DFT results

Calculations on one Ca atom on a free-standing h-BN sheet, one layer thick, with a 21.8° grain boundary built from 5-7 dislocation cores with B-B bonds with RPBE on r²SCAN+rVV10 geometries (remark: the same calculation in r2SCAN+rVV10 missed its lab check) yield a maximum binding energy over all sites, relative to the free atom (positive = bound) of 0.11 eV, a transition-state energy relative to the isolated atom, for passage through the sheet of 4.86 eV, an energy at the most stable site relative to an adatom on the pristine sheet of -0.20 eV and an energy at the top of the pass-through path measured from the adatom state on the pristine monolayer of 4.76 eV.
With r²SCAN+rVV10 on rev-vdW-DF2 geometries, we obtain for Co/1H-NbS2 monolayer with one upper-face S monovacancy (one Co atom, no substrate) (remark: this method missed its lab check; noisy, as this method makes the sheet falsely magnetic) a maximum binding energy over all sites, relative to the free atom (positive = bound) of 4.16 eV, a transition-state energy relative to the isolated atom, for passage through the sheet of -2.23 eV, an energy at the most stable site relative to an adatom on the pristine sheet of -0.21 eV and an energy at the top of the pass-through path measured from the adatom state on the pristine monolayer of 1.73 eV.
Calculations on single Ta adatom on a free-standing h-BN monolayer containing a single B vacancy with HSE06+rVV10 on r²SCAN+rVV10 geometries (remark: the same calculation in r2SCAN+rVV10 missed its lab check) yield a maximum binding energy over all sites, relative to the free atom (positive = bound) of 12.05 eV, a transition-state energy relative to the isolated atom, for passage through the sheet of -10.84 eV, an energy at the most stable site relative to an adatom on the pristine sheet of -11.37 eV and an energy at the top of the pass-through path measured from the adatom state on the pristine monolayer of -10.16 eV.
Calculations on one W atom on free-standing monolayer 1H-MoS2 with two S vacancies, one in each face and as close as they can be, at 6% biaxial tension with RPBE on r²SCAN+rVV10 geometries (remark: the same calculation in r2SCAN+rVV10 missed its lab check) yield a maximum binding energy over all sites, relative to the free atom (positive = bound) of 6.09 eV, a transition-state energy relative to the isolated atom, for passage through the sheet of -4.76 eV, an energy at the most stable site relative to an adatom on the pristine sheet of -1.24 eV and an energy at the top of the pass-through path measured from the adatom state on the pristine monolayer of 0.09 eV.
Calculations on one Ta atom on free-standing pristine monolayer 1H-WS2 with RPBE on r²SCAN+rVV10 geometries (remark: the same calculation in r2SCAN+rVV10 missed its lab check; a lower state that displaces an atom of the sheet isn't counted) yield a maximum binding energy over all sites, relative to the free atom (positive = bound) of 2.11 eV.
With RPBE on rescaled r²SCAN geometries, we obtain for the B-N interstitial pair in aluminum (Al) (space group Fm-3m, No. 225) (108-atom host supercell, solutes separated by 1.52 Å, 3 host atoms adjacent to both, 6 aluminum atoms around B and 4 around N) (remark: not checked against measurements; takes r2SCAN's k-mesh correction, which is too large for this functional) an Eb (positive if bound) of -0.441 eV.
With HSE06+rVV10 on r²SCAN+rVV10 geometries, we obtain for single Pt atom on freestanding pristine monolayer HfS2 in the 1T phase (remark: the same calculation in r2SCAN+rVV10 missed its lab check) a maximum binding energy over all sites, relative to the free atom (positive = bound) of 4.49 eV.
Calculations on a single Pt atom on unsupported monolayer hexagonal BN with one B vacancy at 2% equibiaxial tensile strain with HSE06+rVV10 on r²SCAN+rVV10 geometries (remark: the same calculation in r2SCAN+rVV10 missed its lab check) yield a maximum binding energy over all sites, relative to the free atom (positive = bound) of 7.11 eV, a transition-state energy relative to the isolated atom, for passage through the sheet of -6.02 eV, an energy at the most stable site relative to an adatom on the pristine sheet of -5.42 eV and an energy at the top of the pass-through path measured from the adatom state on the pristine monolayer of -4.33 eV.
Calculations on one Zn atom on free-standing graphene with a divacancy whose 4 rim atoms are replaced by N and O in turn with RPBE on r²SCAN+rVV10 geometries (remark: the same calculation in r2SCAN+rVV10 missed its lab check) yield a maximum binding energy over all sites, relative to the free atom (positive = bound) of -0.35 eV, a transition-state energy relative to the isolated atom, for passage through the sheet of 0.57 eV, an energy at the most stable site relative to an adatom on the pristine sheet of 0.25 eV and an energy at the top of the pass-through path measured from the adatom state on the pristine monolayer of 0.47 eV.
Calculations on single Na atom on unsupported 1H-phase WS2 monolayer with a W vacancy and three of the S atoms bonded to it also missing, cut from the upper face with r²SCAN+rVV10 (remark: this method missed its lab check) yield a maximum binding energy over all sites, relative to the free atom (positive = bound) of 2.44 eV, a transition-state energy relative to the isolated atom, for passage through the sheet of -0.73 eV, a lowest-energy-site energy with respect to bulk sodium of -1.31 eV, a formation energy of the pass-through transition state, referenced to bulk Na of 0.40 eV, an energy at the most stable site relative to an adatom on the pristine sheet of -1.40 eV and an energy at the top of the pass-through path measured from the adatom state on the pristine monolayer of 0.31 eV.
With rev-vdW-DF2 on r²SCAN+rVV10 geometries, we obtain for 1T-ZrS2 monolayer, free-standing, with adjacent upper-face and lower-face S vacancies at minimum separation and one Mo atom (remark: the same calculation in r2SCAN+rVV10 missed its lab check; includes a lasting relaxation of the sheet; the empty opening is metastable) a maximum binding energy over all sites, relative to the free atom (positive = bound) of 4.66 eV and an energy at the most stable site relative to an adatom on the pristine sheet of -0.04 eV.
With r²SCAN+rVV10, we obtain for one Mo atom on free-standing pristine monolayer 1H-MoS2, at 6% biaxial tension (remark: this method missed its lab check) a maximum binding energy over all sites, relative to the free atom (positive = bound) of 3.99 eV and a lowest-energy-site energy with respect to bulk molybdenum of 2.00 eV.
With HSE06+rVV10 on r²SCAN+rVV10 geometries, we obtain for one Ag atom on free-standing monolayer 1H-MoSe2 with one Mo vacancy (remark: the same calculation in r2SCAN+rVV10 missed its lab check) a maximum binding energy over all sites, relative to the free atom (positive = bound) of 3.78 eV and an energy at the most stable site relative to an adatom on the pristine sheet of -3.05 eV.
With RPBE on r²SCAN+rVV10 geometries, we obtain for single Al atom on freestanding pristine monolayer ZrS2 in the 1T phase (remark: the same calculation in r2SCAN+rVV10 missed its lab check; may not be converged) a maximum binding energy over all sites, relative to the free atom (positive = bound) of 2.09 eV and a transition-state energy relative to the isolated atom, for passage through the sheet of 0.35 eV.
Calculations on one Fe atom on free-standing pristine monolayer InSe with RPBE on r²SCAN+rVV10 geometries (remark: the same calculation in r2SCAN+rVV10 missed its lab check) yield a maximum binding energy over all sites, relative to the free atom (positive = bound) of 2.17 eV.
Calculations on the Mo_Cu + B_i defect complex in copper (Cu) (space group Fm-3m, No. 225) (4.11 Å pair in a 108-site cell, 1 host atom common to both first shells, B–Cu coordination number 6) with PBEsol on rescaled r²SCAN geometries (remark: not checked against measurements; the lone B has another site of nearly the same energy) yield an Eb (positive if bound) of 0.019 eV.
Calculations on single Sb atom on free-standing monolayer 1H-MoSe2 with a single Mo vacancy with r²SCAN+rVV10 (remark: this method missed its lab check) yield a maximum binding energy over all sites, relative to the free atom (positive = bound) of 4.11 eV, a lowest-energy-site energy with respect to bulk antimony of -1.32 eV and an energy at the most stable site relative to an adatom on the pristine sheet of -3.82 eV.
With r²SCAN+rVV10, we obtain for one Na atom on a freestanding ML h-BN membrane with a tetra-vacancy (B site and its three nearest-neighbour sites empty) (remark: this method missed its lab check) a maximum binding energy over all sites, relative to the free atom (positive = bound) of 0.72 eV, a transition-state energy relative to the isolated atom, for passage through the sheet of -0.24 eV, a lowest-energy-site energy with respect to bulk sodium of 0.41 eV, a formation energy of the pass-through transition state, referenced to bulk Na of 0.89 eV, an energy at the most stable site relative to an adatom on the pristine sheet of -0.59 eV and an energy at the top of the pass-through path measured from the adatom state on the pristine monolayer of -0.10 eV.
Calculations on one Ti atom on free-standing monolayer 1T-ZrS2 with two S vacancies, one in each face and as close as they can be with RPBE on r²SCAN+rVV10 geometries (remark: the same calculation in r2SCAN+rVV10 missed its lab check; includes a lasting relaxation of the sheet; the empty opening is metastable) yield a maximum binding energy over all sites, relative to the free atom (positive = bound) of 4.71 eV, a transition-state energy relative to the isolated atom, for passage through the sheet of -2.98 eV, an energy at the most stable site relative to an adatom on the pristine sheet of -0.12 eV and an energy at the top of the pass-through path measured from the adatom state on the pristine monolayer of 1.61 eV.
Calculations on one bismuth atom on a suspended hexagonal BN single layer containing a double vacancy with HSE06+rVV10 on r²SCAN+rVV10 geometries (remark: the same calculation in r2SCAN+rVV10 missed its lab check) yield a maximum binding energy over all sites, relative to the free atom (positive = bound) of 5.24 eV, a transition-state energy relative to the isolated atom, for passage through the sheet of -2.67 eV, an energy at the most stable site relative to an adatom on the pristine sheet of -5.05 eV and an energy at the top of the pass-through path measured from the adatom state on the pristine monolayer of -2.48 eV.
Calculations on K/1H-MoTe2 monolayer with one upper-face Te monovacancy (one K atom, no substrate) with RPBE on r²SCAN+rVV10 geometries (remark: the same calculation in r2SCAN+rVV10 missed its lab check) yield a maximum binding energy over all sites, relative to the free atom (positive = bound) of 1.86 eV, a transition-state energy relative to the isolated atom, for passage through the sheet of 3.70 eV, an energy at the most stable site relative to an adatom on the pristine sheet of -1.04 eV and an energy at the top of the pass-through path measured from the adatom state on the pristine monolayer of 4.52 eV.
Calculations on the Ti_Al–C_Ni pair with C off-center in nickel monoaluminide (NiAl) (space group Pm-3m, No. 221) (CsCl structure, 108-atom host supercell, relaxed distance 1.96 Å, ideal site distance 2.48 Å, 3 common host neighbors, C with 1 Ni and 3 Al neighbors) with PBEsol on rescaled r²SCAN geometries (remark: not checked against measurements; the lone C has another site of nearly the same energy; may include binding to the vacancy beside C) yield an Eb (positive if bound) of 0.852 eV.
Calculations on lone manganese adatom on suspended monolayer 1H-MoSe2 with one Mo vacancy and its entire first Se coordination shell of six atoms also vacant with r²SCAN+rVV10 (remark: this method missed its lab check; the empty opening is metastable; a lower state that displaces an atom of the sheet isn't counted) yield a maximum binding energy over all sites, relative to the free atom (positive = bound) of 4.94 eV, a lowest-energy-site energy with respect to bulk manganese of -1.49 eV and an energy at the most stable site relative to an adatom on the pristine sheet of -4.06 eV.
With HSE06+rVV10 on r²SCAN+rVV10 geometries, we obtain for one Mn atom on free-standing monolayer InSe with one Se vacancy in the upper face (remark: the same calculation in r2SCAN+rVV10 missed its lab check) a maximum binding energy over all sites, relative to the free atom (positive = bound) of 2.03 eV, a transition-state energy relative to the isolated atom, for passage through the sheet of -0.52 eV, an energy at the most stable site relative to an adatom on the pristine sheet of -1.57 eV and an energy at the top of the pass-through path measured from the adatom state on the pristine monolayer of -0.06 eV.
Calculations on free-standing defect-free H-phase MoS2 monolayer with one Pd adatom, at 2% biaxial tensile strain with HSE06+rVV10 on r²SCAN+rVV10 geometries (remark: the same calculation in r2SCAN+rVV10 missed its lab check) yield a maximum binding energy over all sites, relative to the free atom (positive = bound) of 2.27 eV and a transition-state energy relative to the isolated atom, for passage through the sheet of 1.55 eV.
With RPBE on r²SCAN+rVV10 geometries, we obtain for single Zn atom on free-standing monolayer 1H-MoSe2 with a single Mo vacancy (remark: the same calculation in r2SCAN+rVV10 missed its lab check) a maximum binding energy over all sites, relative to the free atom (positive = bound) of 1.93 eV, a transition-state energy relative to the isolated atom, for passage through the sheet of -1.93 eV, an energy at the most stable site relative to an adatom on the pristine sheet of -2.07 eV and an energy at the top of the pass-through path measured from the adatom state on the pristine monolayer of -2.07 eV.
Calculations on one Se atom on free-standing graphene with a single C vacancy with RPBE-D3(0) on r²SCAN+rVV10 geometries (remark: barely checked against measurements) yield an E_ads at the preferred site (vs. isolated atom, > 0 if bound) of 5.32 eV.
With rev-vdW-DF2 on r²SCAN+rVV10 geometries, we obtain for an Co atom adsorbed on free-standing defective graphene with a tetravacancy, one C and its first-neighbour shell being absent (remark: the same calculation in r2SCAN+rVV10 missed its lab check) a maximum binding energy over all sites, relative to the free atom (positive = bound) of 3.88 eV and an energy at the most stable site relative to an adatom on the pristine sheet of -3.10 eV.
With HSE06+rVV10 on r²SCAN+rVV10 geometries, we obtain for one Zn atom on suspended single-layer 1H-MoS2 with one O substituting for S on the upper side (remark: the same calculation in r2SCAN+rVV10 missed its lab check) a maximum binding energy over all sites, relative to the free atom (positive = bound) of 0.35 eV, a transition-state energy relative to the isolated atom, for passage through the sheet of 4.53 eV, an energy at the most stable site relative to an adatom on the pristine sheet of -0.14 eV and an energy at the top of the pass-through path measured from the adatom state on the pristine monolayer of 4.74 eV.
With RPBE on r²SCAN+rVV10 geometries, we obtain for one Al adatom on free-standing monolayer 1H-MoS2 with two S vacancies, one per face at the closest possible separation, under 6% biaxial tensile strain (remark: the same calculation in r2SCAN+rVV10 missed its lab check) a maximum binding energy over all sites, relative to the free atom (positive = bound) of 3.38 eV, a transition-state energy relative to the isolated atom, for passage through the sheet of -2.24 eV, an energy at the most stable site relative to an adatom on the pristine sheet of -1.56 eV and an energy at the top of the pass-through path measured from the adatom state on the pristine monolayer of -0.43 eV.
With RPBE on r²SCAN+rVV10 geometries, we obtain for isolated Zr atom on a suspended pristine 1H-MoTe2 monolayer (remark: the same calculation in r2SCAN+rVV10 missed its lab check) a maximum binding energy over all sites, relative to the free atom (positive = bound) of 4.68 eV.
Calculations on W adatom on freestanding N-doped divacancy graphene with 4 N atoms substituted at the vacancy edge with rev-vdW-DF2 on r²SCAN+rVV10 geometries (remark: the same calculation in r2SCAN+rVV10 missed its lab check) yield a maximum binding energy over all sites, relative to the free atom (positive = bound) of 7.87 eV, a transition-state energy relative to the isolated atom, for passage through the sheet of -7.31 eV, an energy at the most stable site relative to an adatom on the pristine sheet of -7.19 eV and an energy at the top of the pass-through path measured from the adatom state on the pristine monolayer of -6.63 eV.